When Ru(CO)$_{4}$ on CO-covered, Al-terminated RuAl(100) (CO coverage 7.4 nm⁻²) (1.07 nm² cell) is calculated with rev-vdW-DF2 (remark: an adsorbed state may be short-lived), the shortest bond from adsorbate Ru to surface Al is 2.80 Å, the shortest bond from adsorbate C to surface Al is 2.11 Å, the longest Ru-C bond length within the adsorbate is 2.05 Å and the longest C-O bond length within the adsorbate is 1.18 Å.